compound, symmetry, system, theory, remark, result
wurtzite gallium(III) nitride, -, "(Ca(Ga)–Ca(Ga)) defect complex, ground-state structure at each charge state q", HSE, not checked against measurements, "defect relaxation volume in charge state -1 at E_F = E_VBM 22.3 Å^3; trace of the relaxation volume tensor for q = -1, E_F at the CBM 16.2 Å^3; gradient of formation energy against tensile biaxial strain, (001) plane, charge -1, p-type limit (E_F at VBM) -504 meV/%; lowest slope of formation energy vs. tensile strain among defect orientations, uniaxial stress along [100], charge -1, Fermi level at the valence band maximum -174 meV/%; strain coefficient of the formation energy (tension positive) for uniaxial loading along [100] with free lateral relaxation, most positive over orientations, charge -1, Fermi level at E_V -170 meV/%"
ZB gallium(III) arsenide, -, "(Si(Ga)–Mg(Ga)) defect complex, ground-state structure at each charge state q", DD-r2SCAN, -, "relaxation volume ΔV_rel of the 0 charge state 3.8 Å^3; biaxial strain coefficient of the defect formation energy ((001) plane, tensile positive), lowest value over all orientations, charge state 0 -28 meV/%; maximum dE_f/dε over defect orientations for biaxial tensile strain in the (001) plane, charge state 0 -17 meV/%; strain sensitivity of the defect formation energy under [110] uniaxial tensile stress, signed minimum over orientations (q = 0) -15 meV/%; rate of change of the formation energy with uniaxial-stress tensile strain along [110], q = 0, highest value over orientations -7 meV/%"
B1 magnesia, -, "(Ti(Mg)–Sc(Mg)) defect complex, ground-state structure at each charge state q", HSE, not checked against measurements, "defect relaxation volume in charge state +1 at E_F = E_VBM 7.2 Å^3; trace of the relaxation volume tensor for q = +1, E_F at the CBM 17.6 Å^3"
cubic BN (boron nitride), F-43m, "(S(N)–S(N)) defect complex, ground-state structure at each charge state q", r²SCAN, the pair may not be bound; not checked against measurements, "defect relaxation volume in charge state +2 at E_F = E_VBM 19.2 Å^3; trace of the relaxation volume tensor for q = +2, E_F at the CBM 20.3 Å^3; min. slope of formation energy vs. (001) biaxial tensile strain across orientational variants of the defect, q = +2, E_F = VBM -741 meV/%; upper bound over defect orientations of the formation energy change per unit tensile biaxial strain in the (001) plane, charge +2, Fermi level at VBM -732 meV/%; lowest slope of formation energy vs. tensile strain among defect orientations, uniaxial stress along [110], charge +2, Fermi level at the valence band maximum -383 meV/%; strain coefficient of the formation energy (tension positive) for uniaxial loading along [110] with free lateral relaxation, most positive over orientations, charge +2, Fermi level at E_V -354 meV/%"